Calculated properties

Q: What does RPBE//r2SCAN+rVV10 give for the reaction N-H* + Hf(NMe2)4 → N-Hf(NMe2)3* + HNMe2 (first ligand exchange) on aminated monoclinic HfO2(001), with 3.8 bridging NH2 and 3.8 bridging OH per nm² (periodic surface cell, 1.06 nm²) (remark: r2SCAN+rVV10 missed its lab check on barriers)?
A: The energy barrier measured from the adsorbed state is 0.53 eV, the saddle-point energy relative to the separated reactants is 2.64 eV, the ΔE‡_rev (adsorbed products) is 0.75 eV and the overall reaction barrier, maximum energy rise from any state to a subsequent state, including product desorption is 2.64 eV.

Q: What does rev-vdW-DF2//r2SCAN+rVV10 give for the reaction S-H* + Hf(NMe2)4 → S-Hf(NMe2)3* + HNMe2 (first ligand exchange) on Ge(100)-(2×1), with one SH and one H on each dimer, and every SH on the same side of the row (1.28 nm² cell) (remark: r2SCAN+rVV10 missed its lab check on barriers; a barrierless path may exist; the reference surface relaxed to a lower form)?
A: The energy barrier measured from the adsorbed state is 0.03 eV, the saddle-point energy relative to the separated reactants is -0.57 eV, the ΔE‡_rev (adsorbed products) is 0.81 eV and the overall reaction barrier, maximum energy rise from any state to a subsequent state, including product desorption is 0.37 eV.

Task: estimate the r2SCAN+rVV10 result for the reaction Si-H* + HfCp(OMe)3 → Si-OMe* + HfH(C5H5)(OMe)2 (HfCp(OMe)3 = (cyclopentadienyl)trimethoxohafnium) on Si(100)-(2×1), with one H on each dimer atom (1.18 nm² cell) (remark: this method missed its lab check on barriers; the saddle covers only part of the step).
Answer: reaction barrier from the adsorbed state 0.67 eV and E<sub>TS</sub> − E(separated reactants) 0.13 eV

Q: What does RPBE//r2SCAN+rVV10 give for the reaction N-H* + Ti(NMe2)4 → N-Ti(NMe2)3* + HNMe2 (first ligand exchange) on β-Si<sub>3</sub>N<sub>4</sub>(0001) terminated with 6.0 NH<sub>2</sub> and 6.0 NH groups per nm² (periodic surface cell, 1.50 nm²) (remark: r2SCAN+rVV10 missed its lab check on barriers)?
A: The energy barrier measured from the adsorbed state is 1.85 eV, the saddle-point energy relative to the separated reactants is 2.44 eV and the ΔE‡_rev (adsorbed products) is 0.23 eV.

Q: What does HSE06-D3(BJ)//r2SCAN+rVV10 give for the reaction O-HfI3* + H2O → O-HfI2(OH)* + HI (co-reactant's ligand exchange; following O-H* + HfI4 → O-HfI3* + HI; the grafted Hf is bonded to one O and one OH of the surface) on SiO<sub>2</sub>(101) surface (α-cristobalite) bearing 4.9 OH/nm² as single silanols (periodic surface cell, 1.63 nm²) (remark: r2SCAN+rVV10 missed its lab check on barriers)?
A: The energy barrier measured from the adsorbed state is 1.13 eV, the saddle-point energy relative to the separated reactants is -0.02 eV, the ΔE‡_rev (referenced to an intermediate) is 0.31 eV and the overall reaction barrier, maximum energy rise from any state to a subsequent state, including product desorption is 1.39 eV.

Q: What does optB88-vdW//r2SCAN+rVV10 give for the reaction [C2H3O2]* + Ru(dmbd)(CO)3 → [C2H3O2]Ru(dmbd)(CO)2* + CO (Ru(dmbd)(CO)3 = tricarbonyl(2,3-dimethylbutadiene)ruthenium) at a full inhibitor layer of acetic acid (bound by AcOH → C2H3O2* + ½ H2; 5.6 per nm²) on bare (100) face of TiN (simulation cell cross-section 1.78 nm²) (remark: not checked against measurements; from a constrained structure, not a true saddle; its electronic state is in doubt)?
A: The reaction barrier from the adsorbed state is 4.25 eV.

Task: estimate the HSE06-D3(BJ)//r2SCAN+rVV10 result for the reaction Si2H6(g) → Si2H5* + H* (dissociative adsorption) at the two atoms of one dimer (bare Ge and bare Ge) on clean 2×1 surface of pseudomorphic Si<sub>0.5</sub>Ge<sub>0.5</sub>(001) with the Si in-plane lattice parameter (in-plane strain −2.0%) (periodic surface cell, 2.36 nm²) (remark: r2SCAN+rVV10 missed its lab check on barriers; one random arrangement of the alloy).
Answer: energy barrier measured from the adsorbed state 0.62 eV, saddle-point energy relative to the separated reactants -0.21 eV, reverse activation barrier E<sub>a</sub>(rev) 1.85 eV and overall activation energy, largest rise from any state to a later one 0.62 eV

Task: estimate the r2SCAN on r2SCAN+rVV10 geometries result for the reaction Si-H + H2O → Si-OH + H2 of one molecule with one Si-H bond in a-Si:H with C_H = 10 at.% (simulation cell: H<sub>12</sub>Si<sub>108</sub>) (at one 1.5 Å bond picked as typical, with the attacked Si bonded to 2 H and 2 Si, and the leaving H to 1 Si) (remark: barely checked against measurements; a learned potential made the glass; probably about 0.2 eV too low, to judge by coupled cluster on molecules).
Answer: activation barrier ΔE‡ referenced to the molecule's most stable precursor state at the bond 1.33 eV

Q: What does optB88-vdW//r2SCAN+rVV10 give for the reaction HexSH → C6H13S* + H* (by S-H scission; HexSH = hexanethiol) on clean (0001) surface of ruthenium (simulation cell cross-section 1.01 nm²) (remark: r2SCAN+rVV10 missed its lab check on barriers; a lower path may exist)?
A: The reaction barrier from the adsorbed state is 0.19 eV and the E<sub>TS</sub> − E(separated reactants) is -1.77 eV.

Q: What does r2SCAN+rVV10 give for the reaction PhSH → S* + C6H5* + H* (in which further bonds part too; PhSH = benzenethiol) on bare W(110) (1.13 nm² cell) (remark: this method missed its lab check on barriers; a lower path may exist)?
A: The reaction barrier from the adsorbed state is 0.48 eV and the E<sub>TS</sub> − E(separated reactants) is -3.42 eV.

Q: What does rev-vdW-DF2 on r2SCAN+rVV10 geometries give for the reaction Si-H + NH3 → Si-NH2 + H2 of one molecule with one Si-H bond in hydrogenated amorphous silicon carbonitride (SiCN:H) with 39% H (modelled as Si36N22C28H54) (at the bond with the lowest transition state found) (remark: barely checked against measurements; the glass is a bond-switching model; probably about 0.2 eV too low, to judge by coupled cluster on molecules)?
A: The activation barrier ΔE‡ referenced to the molecule's most stable precursor state at the bond is 1.15 eV.

Q: What does ωB97M-V//r2SCAN+rVV10 give for the ligand transfer F* + SiCl4 → Cl* + SiFCl3, which hands Cl to a top Zn atom (originally bonded to 4 F and 1 O; already with 1 Cl in place of as many F) on surface-fluorinated wurtzite ZnO(10-10), θ(F) = 11.9 nm⁻² (1.34 nm^2 surface supercell) (remark: r2SCAN+rVV10 missed its lab check on barriers; the surface is metastable, as it has a lower form)?
A: The energy barrier from the adsorbed state is 0.55 eV, the transition-state energy vs. reactants at infinite separation is 0.01 eV, the barrier for the reverse step, starting from the adsorbed products is 1.49 eV and the overall activation energy with desorption included, taken as the largest climb from any state to a later one is 0.55 eV.

Q: What does r2SCAN+rVV10 give for the reaction NH3(g) + CH3* → NH2* + CH4(g) (exchange with a surface group; the molecule's H atom bonds to the surface group's C atom, and the rest of the molecule stays on the surface) at a surface In atom on H-terminated InN(0001) apart from the reaction site (three-quarters of the surface atoms H-terminated, an adjacent In among them, A = 1.30 nm² per cell) (remark: not checked against measurements)?
A: The energy barrier measured from the adsorbed state is 1.38 eV, the saddle-point energy relative to the separated reactants is -0.23 eV and the ΔE‡_rev (adsorbed products) is 1.00 eV.

Q: What does RPBE//r2SCAN+rVV10 give for the reaction Cl* + H* → HCl(g) (recombinative desorption) at the two atoms of one dimer (Si-Cl and Si-H) on otherwise H-covered Si0.25Ge0.75(001)-2×1, strained to the lattice of Si (−3.0%) (2.36 nm² cell) (remark: r2SCAN+rVV10 missed its lab check on barriers; no saddle was found; one random arrangement of the alloy)?
A: The energy barrier is 2.38 eV.

Task: estimate the RPBE//r2SCAN+rVV10 result for the reaction BH3(g) → BH2* + H* (dissociative adsorption) at two neighbouring atoms of a step's edge (bare C and bare C) on stepped (0001) surface of 4H-SiC (bilayer step height), all other surface sites capped by H (periodic surface cell, 2.62 nm²) (remark: r2SCAN+rVV10 missed its lab check on barriers; a spin crossing wasn't calculated).
Answer: energy barrier measured from the adsorbed state 0.03 eV, saddle-point energy relative to the separated reactants -0.24 eV and reverse activation barrier E<sub>a</sub>(rev) 3.57 eV

Q: What does RPBE//r2SCAN+rVV10 give for the ligand transfer O* + COCl2 → O-COCl* + Cl*, which hands Cl to a top Mo atom (originally bonded to 6 O) on clean (010)-oriented α-MoO<sub>3</sub> slab (1.29 nm^2 surface supercell) (remark: not checked against measurements; the slab may be too thin)?
A: The energy barrier from the adsorbed state is 2.16 eV, the transition-state energy vs. reactants at infinite separation is 2.47 eV, the barrier height for the reverse reaction is 0.85 eV and the overall energy barrier (largest energy rise from any state to any later state) is 2.47 eV.

Task: estimate the rev-vdW-DF2//r2SCAN+rVV10 result for the reaction GeH4(g) → GeH3* + H* (dissociative adsorption) at the two atoms of one dimer (bare Si and bare Si) on clean Si(001)-(2×1) with one As atom in the nearest equivalent top-layer site not bonded to the reaction site (periodic surface cell, 2.36 nm²) (remark: r2SCAN+rVV10 missed its lab check on barriers).
Answer: energy barrier measured from the adsorbed state 0.35 eV, saddle-point energy relative to the separated reactants -0.01 eV and reverse activation barrier E<sub>a</sub>(rev) 2.22 eV

Q: What does r2SCAN+rVV10 give for the reaction MoOF4 → MoOF3* + F* on clean (111) surface of copper (simulation cell cross-section 0.88 nm²) (remark: this method missed its lab check on barriers; the saddle may be that of another motion)?
A: The reaction barrier from the adsorbed state is 0.70 eV and the E<sub>TS</sub> − E(separated reactants) is -0.59 eV.

Task: estimate the RPBE//r2SCAN+rVV10 result for the reaction Cl* + H* → HCl(g) (recombinative desorption) at neighbouring atoms of two dimers in one row (Si-Cl and Si-H) on otherwise clean Si(001)-2×1, with one P atom in the nearest like top site that isn't bonded to the site (2.36 nm² cell) (remark: r2SCAN+rVV10 missed its lab check on barriers; a lower path may exist; no saddle was found).
Answer: energy barrier 2.12 eV

Task: estimate the rev-vdW-DF2//r2SCAN+rVV10 result for the reaction N-H* + BCl3 → N-BCl2* + HCl on a-Si<sub>2</sub>N<sub>2</sub>O with NH<sub>2</sub>, OH and NH surface densities of 1.7, 3.4 and 3.4 nm⁻² (simulation cell cross-section 1.18 nm²) (remark: r2SCAN+rVV10 missed its lab check on barriers; includes a surface proton's move; its edge-sharing tetrahedra may be unusually reactive; one patch of a glass that a learned potential made; the slab has a lower form).
Answer: reaction barrier from the adsorbed state 0.72 eV

Q: What does RPBE//r2SCAN+rVV10 give for the reaction O-Ta(NtBu)(NEt2)2* + H2O → O-Ta(NtBu)(NEt2)(OH)* + HNEt2 (co-reactant's ligand exchange; following O-H* + Ta(NtBu)(NEt2)3 → O-Ta(NtBu)(NEt2)2* + HNEt2; the grafted Ta is bonded to two O of the surface) on non-crystalline InGaZnO<sub>4</sub> with 6.9 surface OH per nm² (periodic surface cell, 1.16 nm²) (remark: r2SCAN+rVV10 missed its lab check on barriers; a higher saddle may lie on the way; one patch of a glass that a learned potential made; the reference surface relaxed to a lower form)?
A: The energy barrier measured from the adsorbed state is 0.75 eV, the saddle-point energy relative to the separated reactants is 0.45 eV and the ΔE‡_rev (adsorbed products) is 0.69 eV.

Q: What does r2SCAN+rVV10 give for the reaction aniline → C6H6N* + H* (by C-H scission, on the surface's metal atoms) on Mo(110), with half a layer of O in threefold hollows (2×1) (1.12 nm² cell) (remark: this method missed its lab check on barriers)?
A: The reaction barrier from the adsorbed state is 1.24 eV and the E<sub>TS</sub> − E(separated reactants) is -0.14 eV.

Q: What does rev-vdW-DF2 on r2SCAN+rVV10 geometries give for the reaction P=O + HF → P(F)-OH of one molecule with one P=O bond in B- and P-doped silica glass with B:P:Si = 3:2:14 (simulated as Si<sub>28</sub>B<sub>6</sub>P<sub>4</sub>O<sub>75</sub>) (at the bond site of the lowest-energy saddle point identified) (remark: barely checked against measurements; the glass is a bond-switching model; probably about 0.2 eV too low, to judge by coupled cluster on molecules)?
A: The activation barrier ΔE‡ referenced to the molecule's most stable precursor state at the bond is 0.47 eV.

Task: estimate the r2SCAN on r2SCAN+rVV10 geometries result for the reaction Si-O + H2O → Si-OH + H-O of one molecule with one Si-O bond in amorphous Al2SiO5 (at the bond with the lowest transition state found) (remark: barely checked against measurements; a learned potential made the glass; probably about 0.2 eV too low, to judge by coupled cluster on molecules; the search is unsure in glasses with a metal; the attacked bond doesn't fully break; includes the molecule's move from another atom, where it may react more easily).
Answer: activation barrier ΔE‡ referenced to the molecule's most stable precursor state at the bond 0.31 eV